formula & symmetry & case & functional & result \\
\hline
rutile magnesium fluoride & - & +1.6% (001) biaxial strain, out-of-plane dimension fixed & PBE & mean distance to the closest neighbouring atom 2.029 angstrom; minimum first-shell distance around Mg 2.029 angstrom; maximum first-shell Mg–neighbour separation r$_{max}$ 2.047 angstrom \\
ordered Hf$_{0.5}$Zr$_{0.25}$Ti$_{0.25}$O$_2$ & P-42m & - & GW (G0W0 from PBE) & calculated band-gap energy 5.3 eV \\